Computed values

Calculations on Cr$_{4}$GeC$_{2}$As (space group P-6m2) with MACE-MPA-0 (machine-learned potential) yield a shear modulus (Hill average) of 52.45 GPa, a Young's modulus (Hill average) of 141.3 GPa, an elastic constant C11 of 245.7 GPa, an elastic constant C12 of 100.6 GPa, an elastic constant C13 of 113.7 GPa and an elastic constant C33 of 242.8 GPa.
Calculations on FeRbO$_{6}$I (space group P312) with MACE-MPA-0 (machine-learned potential) yield a shear modulus (Hill average) of 16.29 GPa, a Young's modulus (Hill average) of 42.59 GPa, an elastic constant C11 of 100.4 GPa, an elastic constant C12 of 44.45 GPa, an elastic constant C13 of 14.33 GPa and an elastic constant C33 of 37.73 GPa.
With MEAM (force field), we obtain for Ni2MnFe (space group Pmm2) a shear modulus (Hill average) of 66.19 GPa, a Young's modulus (Hill average) of 175.7 GPa, a highest zone-centre vibration of the computed cell of 281.5 cm⁻¹, an energy relative to the Pmmm order of -4.385 meV/atom, a Poisson's ratio (Hill average) of 0.327 and a longitudinal speed of sound in a polycrystal of 5.612 km/s.
Calculations on Fe2CoPd3 (space group P2/m) with EAM (force field) yield a shear modulus (Hill average) of 57.61 GPa, a Young's modulus (Hill average) of 156.4 GPa, a Poisson's ratio (Hill average) of 0.357, a longitudinal speed of sound in a polycrystal of 5.042 km/s, a transverse speed of sound in a polycrystal of 2.375 km/s and an elastic Debye temperature of 336.1 K.
With optB88-vdW, we obtain for La$_{2}$RbCsO$_{4}$ (space group P-6m2) a shear modulus (Hill average) of 35.14 GPa, a Young's modulus (Hill average) of 90.61 GPa, an elastic constant C11 of 153.6 GPa, an elastic constant C12 of 56.60 GPa and an elastic constant C13 of 32.23 GPa.
Calculations on AgCu2Sb4 (space group R-3m) with PBEsol yield a shear modulus (Hill average) of 11.41 GPa, a Young's modulus (Hill average) of 32.64 GPa, an elastic constant C11 of 97.77 GPa, an elastic constant C12 of 69.37 GPa, an elastic constant C13 of 72.95 GPa and an elastic constant C33 of 84.04 GPa.
Calculations on Ti2FeIr2CuGa2 (space group P-4m2) with MACE-MPA-0 (machine-learned potential) yield a shear modulus (Hill average) of 54.06 GPa, a Young's modulus (Hill average) of 149.0 GPa, an elastic constant C11 of 322.5 GPa, an elastic constant C12 of 102.6 GPa, an elastic constant C13 of 178.8 GPa and an elastic constant C33 of 265.1 GPa.
Calculations on Al$_{3}$CoW$_{2}$ (space group R-3m) with SevenNet-l3i5 (machine-learned potential) yield a shear modulus (Hill average) of 92.88 GPa, a Young's modulus (Hill average) of 247.6 GPa, an elastic constant C11 of 347.0 GPa, an elastic constant C12 of 187.0 GPa, an elastic constant C13 of 174.5 GPa and an elastic constant C33 of 472.6 GPa.